{"compound": "cubic CeO₂", "system": "Ba at the Ce position (Ba_Ce)", "method": "DD-RSH-CAM", "remark": "r2SCAN misplaces the host's 4f levels", "transition level above valence band (+2/0) [eV]": 1.60, "transition level below conduction band (+2/0) [eV]": 3.53, "transition level above valence band (0/-2) [eV]": 1.82, "transition level below conduction band (0/-2) [eV]": 3.31}
{"compound": "adlayer of 1,5-cyclooctadiene on the Rh(211) surface", "system": "1.78 nm² cell, cod: 1,5-cyclooctadiene", "method": "optB88-vdW//rev-vdW-DF2", "remark": "not checked against measurements", "mean adsorption energy per adsorbate (negative if bound) (0.6 per nm²) [eV]": -2.67, "mean adsorption energy per adsorbate (negative if bound) (1.1 per nm²) [eV]": -2.67, "mean adsorption energy per adsorbate (negative if bound) (1.7 per nm²) [eV]": -2.48, "mean adsorption energy per adsorbate (negative if bound) (2.2 per nm²) [eV]": -2.36, "mean adsorption energy per adsorbate (negative if bound) (2.8 per nm²) [eV]": -2.06}